DFT results

r²SCANh gives CdGaSb3 [Pna21] a magnetic moment of 0.00 Bohr magnetons per atom.
r²SCAN+U gives Cu2NaO4V [I-42m] a magnetic moment of 0.00 Bohr magnetons per atom.
r²SCANh predicts that Mo2O9Pb3 [R-3m] has a magnetic moment of 0.00 Bohr magnetons per atom.
HSE06+D3 predicts that Zn(N3)2 [P21/c] has a magnetic moment of 0.00 Bohr magnetons per atom.
optB86b-vdW predicts that AuBi2La [P4/nmm] has a magnetic moment of 0.00 Bohr magnetons per atom.
r2SCAN meta-GGA gives N4NbTi4 [P3m1] a magnetic moment of 0.00 Bohr magnetons per atom.
r²SCANh predicts that MgTiMoO6 [P21212] has a magnetic moment of 0.00 Bohr magnetons per atom.
r2SCAN meta-GGA gives B8CdTi5 [P-6m2] a magnetic moment of 0.00 Bohr magnetons per atom.
r2SCAN meta-GGA gives CScW [F-43m] (remark: the magnetic order is undecided) a magnetic moment of 0.09 Bohr magnetons per atom.
DFT (PBEsol) predicts that Al2Co4MnSc [P4/mmm] has a magnetic moment of 0.50 Bohr magnetons per atom.
r²SCAN+rVV10 gives F7MoNO [P1] a magnetic moment of 0.00 Bohr magnetons per atom.
r2SCAN meta-GGA gives YRhC [P42/mmc] a magnetic moment of 0.00 Bohr magnetons per atom.
HSEsol gives AgPt2Sn3Th2Tm [P3m1] (remark: 4f moments left out) a magnetic moment of 0.00 Bohr magnetons per atom.
r2SCAN meta-GGA gives ClF3H8N4Zn4 [Cm] a magnetic moment of 0.00 Bohr magnetons per atom.
r2SCAN meta-GGA predicts that AlF4Na [Cmcm] has a magnetic moment of 0.00 Bohr magnetons per atom.
r2SCAN meta-GGA gives La3Si8Y [P-4m2] a magnetic moment of 0.00 Bohr magnetons per atom.
r2SCAN meta-GGA gives B4HfNb [P6/mmm] a magnetic moment of 0.00 Bohr magnetons per atom.
r2SCAN meta-GGA gives Mg6ZnC3 [Ia-3] a magnetic moment of 0.00 Bohr magnetons per atom.
r²SCAN+rVV10 predicts that AgTe5 [Cmcm] has a magnetic moment of 0.00 Bohr magnetons per atom.
r2SCAN meta-GGA predicts that CsNi2P2 [C2/m] has a magnetic moment of 0.00 Bohr magnetons per atom.
DFT (PBEsol) gives Pd2PoTe [P-6m2] a magnetic moment of 0.00 Bohr magnetons per atom.
r2SCAN meta-GGA gives MgMo2O7 [Pa-3] a magnetic moment of 0.00 Bohr magnetons per atom.
r2SCAN meta-GGA gives Cs2SnBr2Cl4 [I4/mmm] a magnetic moment of 0.00 Bohr magnetons per atom.
DFT (PBEsol) gives BeFeGe [I4mm] a magnetic moment of 0.00 Bohr magnetons per atom.